Calculated properties

rev-vdW-DF2//r2SCAN+rVV10 predicts that the reaction Hf(NMe2)4 → C8H23HfN4* + H* (by C-H scission, with the H going to the surface's O; Hf(NMe2)4 = tetrakis(dimethylamido)hafnium) on (110)-oriented Mo with a (2×1) superstructure of O in threefold hollows (one O per two surface Mo atoms) (1.12 nm² of surface per supercell) (remark: r2SCAN+rVV10 missed its lab check on barriers; crowded by its periodic images; other bonds change too) has a transition-state energy relative to the separated reactants of -1.46 eV.

CCSD(T)//ωB97X-D3(BJ) gives gaseous W(NH2)2 (name: diamidotungsten) (remark: not checked against measurements) a first VDE of the corresponding monoanion of 0.87 eV.

GGA-PBEsol gives AuAl2 (space group #225) (fluorite lattice, pulled along [110], free to deform laterally and in shear) (remark: not checked against measurements) a critical engineering strain εc at peak tensile stress of 22.5 %.

HSE06 ΔSCF on r2SCAN geometries predicts that an O atom (neighbours Zn at 1.99 Å (which has 4 O), In at 2.12 Å (5 O), In at 2.21 Å (5 O), In at 2.25 Å (6 O)) in amorphous In-Ga-Zn oxide (In:Ga:Zn = 2:2:1) (defect-free, quenched sample 5) (remark: not checked against measurements; a learned potential made the glass) has an O 1s core-level shift (CLS) from the mean O binding energy in the pristine film of 0.00 eV.

RPBE on rescaled r2SCAN geometries predicts that a free-standing 0.27 nm thick (11-20) film of Ru (space group #194) (2-layer slab at 300 K, current in the [0001] direction) (remark: not checked against measurements; functionals differ widely on its moments) has a ballistic conductance per width G/W at -0.2 eV relative to the Fermi level of 3.87 G₀/nm, a ballistic conductance per width G/W at -0.1 eV relative to the Fermi level of 3.67 G₀/nm, a ballistic conductance per width G/W at +0.1 eV relative to the Fermi level of 3.47 G₀/nm and a ballistic conductance per width G/W at +0.2 eV relative to the Fermi level of 3.47 G₀/nm.

RPBE//rev-vdW-DF2 gives the reaction Ru(Me-amd)* → Ru(CH3NC(CH3)NCH2)* + H* on Al-terminated RuAl(100) (Me-amd: N,N'-dimethylacetamidinate) (remark: this method puts whole depositions too far uphill) a reaction energy relative to isolated adsorbed species, without coadsorbate interactions of -0.63 eV.

r2SCAN+rVV10 gives an N dangling bond (backed by two Si and one Al) near the interface of Si3N4 on the polar faces of Al0.25Ga0.75N (1.2 Å into the amorphous Si3N4 from interface 1, the metal face, (0001), of Al0.25Ga0.75N against Si3N4, total charge 0, reaction: N-H + H′2 → N-H′ + HH′) (remark: one path at one site in one model; an end point may not be fully relaxed; the path dips below its end; not checked against measurements) an energy difference between final and initial states, E_f − Ei of 0.00 eV.

r2SCAN+rVV10 predicts that atomic O adsorbed on GaN(0001), with three Cl for every four top Ga atoms (0.95/nm² coverage) (remark: the slab has an unscreened polarization field; a bond of the surface opens) has a slab deformation energy of 0.70 eV, an interaction energy of the deformed adsorbate and surface of -3.21 eV, a nonlocal correlation contribution to the adsorption energy (dispersion) of -0.09 eV, a ΔZPVE upon adsorption of 0.08 eV and a highest harmonic wavenumber of the adsorbate of 726 1/cm.